Computed values

Task: estimate the PBEsol result for a 5-atom Pt cluster on TiN(111) terminated by a complete NH layer at the positions of the next N layer (putative global minimum, unreacted with the surface) (remark: the same calculation in r2SCAN+rVV10 missed its lab check; a larger cell may hold a lower, longer shape; rests on an intact structure that is metastable against reacting with the surface; the program warned about an electronic state; an idealized termination).
Answer: binding energy per atom relative to free atoms (positive = bound) 4.20 eV